DFT results

Compound & Symmetry & System & Functional & Remark & Result \\
\hline
m-hafnium oxide & - & substitutional Ni on the Hf site, charge -1, spin 1/2, about C1 symmetry, nucleus: O with 3 Hf at 2.09 to 2.20 Å and 1 Ni at 2.16 Å, 2.16 Å from the atom with the most spin & PBEsol on HSE06 geometries & the ground state is unsure & isotropic part of the ¹⁷O hyperfine tensor -46.2 MHz; ¹⁷O dipolar hyperfine coupling T (A∥ = a_iso + 2T) -12.8 MHz; oxygen-17 quadrupole coupling constant (QCC) -2.05 MHz; Voronoi spin population of the atom 0.081 electrons \\
the reaction CHCHCH* → CHCHC* + H* on Si-terminated C54-TiSi2(111) & - & - & RPBE//rev-vdW-DF2 & - & activation energy from the adsorbed reactant 1.60 eV \\
Hf0.5Zr0.5O2 (polar orthorhombic, Pca2_1) co-doped with Y on 12.5% and Ti on 6.25% of cation sites, with charge-compensating vacancies on 3.12% of the O sublattice & - & fully relaxed, one Hf13Zr13Y4Ti2O62 SQS, uniform shift-across (SA) switching path through Pbcm, O passing through the cation planes & PBEsol & not checked against measurements & barrier height for polarization switching 140.6 meV per formula unit; energy difference between the reversed and initial states at fixed dopant positions 34.8 meV per formula unit; half of the polarisation reversal 2P_s along the c-axis 70.4 μC/cm2 \\
Rh(C2H5)* dissociation to Rh* + C2H5* over Al/Rh-terminated RhAl(110) & - & - & rev-vdW-DF2 & this method puts whole depositions too far uphill & ΔrE for separately adsorbed species 0.45 eV \\
the gas-phase dissociation Hhfac → hfac + H & - & parent molecule: hexafluoroacetylacetone (enol), hfac: the neutral radical of the hexafluoroacetylacetonato ligand & ωB97M-V//ωB97X-D3(BJ) & not checked against measurements & D_0 4.19 eV \\
amorphous InGaZnO4 (cooled at 270 K/ps) & - & Ga atom (bonded to 4 O at 1.80 to 1.89 Å) (the higher in coupling of 2 such), defect-free, quenched sample 2 & r2SCAN with semicore states & such values missed their lab check; a learned potential made the glass & ⁷¹Ga quadrupole coupling C_Q (eQV_zz/h) 20.7 MHz \\
beta-silicon nitride & P63/m, No. 176 & substitutional Sb on the Si site, defect charge -1, off-center Sb resembling an interstitial next to a vacancy, scattering by free carriers excluded, 1e20 defects per cm³, mean over crystal directions & r2SCAN + T-matrix and Boltzmann transport & this method missed its lab check on dopants that give free carriers; the defect's scattering is probably a little low; this method makes the pure crystal's conductivity far too high & LTC at room temperature with the defect modelled solely by changes in interatomic force constants 95.7 W/mK \\
(41-52) twin in WC-type TaN & - & - & r²SCAN & not checked against measurements; a lower structure may exist & W_sep referenced to bulk-cut surfaces after relaxation 3.29 J/m^2 \\
SiOCH model surface of methylated a-SiO2 (2.8 Si-CH3/nm², 1.4 OH/nm²) & - & reaction C-H* + RuO4 → C-(RuO4·H)* at a full inhibitor layer of 1,3-dimethylimidazol-2-ylidene (bound by IMe + H* → C5H9N2*; 0.7 per nm²), supercell area 1.45 nm², p_gas = 10 Pa & transition-state theory on HSE06-D3(BJ)//r2SCAN+rVV10 & not checked against measurements; an unconfirmed saddle; one patch of a glass that a learned potential made; the product can fall back, so it assumes a further step that takes 1 s; the slab may have a lower form; with estimated vibrations & log10 of the net rate per site in s⁻¹ at 150 °C, for this reaction in the absence of competing ones -7.1; log10 of the net rate per site in s⁻¹ at 250 °C, for this reaction in the absence of competing ones -5.7; log10 of the net rate per site in s⁻¹ at 350 °C, for this reaction in the absence of competing ones -4.8 \\
rutile SnO2 & P42/mnm & vanadium (V, which isn't a vacancy) on Sn's site, charge +1, atom: O with 1 V at 1.88 Å and 2 Sn at 2.14 to 2.15 Å, 1.9 Å from the defect & r²SCAN & - & QTAIM atomic charge of O in the ground state -1.15 e; change in O Bader charge relative to the perfect crystal 0.14 e \\
4H-silicon carbide & P63mc, No. 186 & Cl–N defect pair (Cl_C–N_C), 4H phase, q = 0, C lattice site with 4 C–Si distances of 1.88–1.90 Å & r²SCAN & such values missed their lab check & initial-state C 1s core-level binding energy shift relative to the pristine crystal for an atom 3.9 Å from the defect center 0.36 eV; initial-state C 1s core-level binding energy shift relative to the pristine crystal for an atom 4.0 Å from the defect center -0.01 eV; initial-state C 1s core-level binding energy shift relative to the pristine crystal for an atom 4.1 Å from the defect center 0.13 eV; initial-state C 1s core-level binding energy shift relative to the pristine crystal for an atom 4.5 Å from the defect center -0.05 eV \\
gaseous CH2F & - & name: fluoromethyl radical & binary-encounter-Bethe (BEB) theory on Hartree-Fock orbitals with an ωB97M-V threshold & - & peak electron-impact TICS 3.50 Å² \\